First-principles data

Q: What does linear response in r2SCAN give for Cs7Ag3 (space group P-3m1) (spin-orbit: if heavy) (remark: relaxed again to a volume 9% larger than its try's)?
A: The electron-phonon coupling strength from r²SCAN with any correction for spin-orbit interaction is 0.15.

Task: estimate the linear response in r2SCAN result for TiVTc4 (space group P4/mmm) (spin-orbit: if heavy).
Answer: electron-phonon coupling strength from r²SCAN with any correction for spin-orbit interaction 0.51

Q: What does linear response in r2SCAN give for TcRuSi (space group I4mm) (spin-orbit: if heavy)?
A: The electron-phonon coupling strength from r²SCAN with any correction for spin-orbit interaction is 0.72.

Task: estimate the linear response in r2SCAN result for CaC7 (space group Cmmm) (spin-orbit: if heavy).
Answer: electron-phonon coupling strength from r²SCAN with any correction for spin-orbit interaction 1.04

Q: What does linear response in r2SCAN give for LiTi4N5 (space group I4/m) (spin-orbit: if heavy)?
A: The electron-phonon coupling strength from r²SCAN with any correction for spin-orbit interaction is 0.59.

Q: What does linear response in r2SCAN give for LaAg3Zn2 (space group P6/mmm) (spin-orbit: if heavy)?
A: The electron-phonon coupling strength from r²SCAN with any correction for spin-orbit interaction is 0.52.

Task: estimate the linear response in r2SCAN result for LiMgCoB6 (space group Pmma) (spin-orbit: if heavy).
Answer: electron-phonon coupling strength from r²SCAN with any correction for spin-orbit interaction 0.44

Q: What does linear response in r2SCAN give for BaNb3O6 (space group P-62m) (spin-orbit: if heavy)?
A: The electron-phonon coupling strength from r²SCAN with any correction for spin-orbit interaction is 0.26.

Task: estimate the linear response in r2SCAN result for Sc4ZrP5 (space group P63/mmc) (spin-orbit: if heavy).
Answer: electron-phonon coupling strength from r²SCAN with any correction for spin-orbit interaction 0.77

Task: estimate the linear response in r2SCAN result for Sc3Zr4Tc16Al (space group P3m1) (spin-orbit: if heavy).
Answer: electron-phonon coupling strength from r²SCAN with any correction for spin-orbit interaction 1.20

Task: estimate the linear response in r2SCAN result for ScAl2C2 (space group P-3m1) (spin-orbit: if heavy).
Answer: electron-phonon coupling strength from r²SCAN with any correction for spin-orbit interaction 0.37

Q: What does linear response in r2SCAN give for Ti2RuRh (space group Fm-3m) (spin-orbit: if heavy)?
A: The electron-phonon coupling strength from r²SCAN with any correction for spin-orbit interaction is 0.75.

Task: estimate the linear response in r2SCAN result for Sc3Rh4Al (space group P4/nmm).
Answer: electron-phonon coupling strength from r²SCAN with any correction for spin-orbit interaction 0.08

Q: What does linear response in r2SCAN give for Rb2BaCu (space group P-3m1) (spin-orbit: if heavy)?
A: The electron-phonon coupling strength from r²SCAN with any correction for spin-orbit interaction is 0.19.

Task: estimate the linear response in r2SCAN result for In2Ti9N8 (space group P-3m1) (spin-orbit: if heavy).
Answer: electron-phonon coupling strength from r²SCAN with any correction for spin-orbit interaction 0.67

Q: What does linear response in r2SCAN give for V2CP MAX phase (spin-orbit: if heavy)?
A: The electron-phonon coupling strength from r²SCAN with any correction for spin-orbit interaction is 0.35.

Task: estimate the linear response in r2SCAN result for Mo3B4 (space group Immm) (spin-orbit: if heavy).
Answer: electron-phonon coupling strength from r²SCAN with any correction for spin-orbit interaction 0.85

Q: What does linear response in r2SCAN give for Zr2TiN (space group Immm)?
A: The electron-phonon coupling strength from r²SCAN with any correction for spin-orbit interaction is 0.36.

Q: What does linear response in r2SCAN give for Fe4RuSi5 (space group R-3m) (spin-orbit: if heavy)?
A: The electron-phonon coupling strength from r²SCAN with any correction for spin-orbit interaction is 0.06.

Q: What does linear response in r2SCAN give for RbKBaCu (space group P-3m1) (spin-orbit: if heavy)?
A: The electron-phonon coupling strength from r²SCAN with any correction for spin-orbit interaction is 0.19.

Q: What does linear response in r2SCAN give for ScZr2 (space group P6/mmm) (spin-orbit: if heavy)?
A: The electron-phonon coupling strength from r²SCAN with any correction for spin-orbit interaction is 0.87.

Task: estimate the linear response in r2SCAN result for Y2Rh3Cu (space group R-3m) (spin-orbit: if heavy).
Answer: electron-phonon coupling strength from r²SCAN with any correction for spin-orbit interaction 0.39

Q: What does linear response in r2SCAN give for GaAl4B6 (space group R-3m) (spin-orbit: if heavy)?
A: The electron-phonon coupling strength from r²SCAN with any correction for spin-orbit interaction is 0.73.

Q: What does linear response in r2SCAN give for Li2CuSi2 (space group I41/amd) (spin-orbit: if heavy)?
A: The electron-phonon coupling strength from r²SCAN with any correction for spin-orbit interaction is 0.30.

Task: estimate the linear response in r2SCAN result for elemental silver.
Answer: electron-phonon coupling strength from r²SCAN with any correction for spin-orbit interaction 0.14

Task: estimate the linear response in r2SCAN result for La3Pd4 (space group R-3) (spin-orbit: if heavy).
Answer: electron-phonon coupling strength from r²SCAN with any correction for spin-orbit interaction 0.50

Q: What does linear response in r2SCAN give for cubic Laves phase LaMg2 (spin-orbit: if heavy)?
A: The electron-phonon coupling strength from r²SCAN with any correction for spin-orbit interaction is 0.56.